* Mg<sub>2</sub>Te<sub>3</sub>Zn (Cmc2<sub>1</sub>, #36), (1 1 0)-oriented surface: r²SCAN surface energy 0.3 J/m²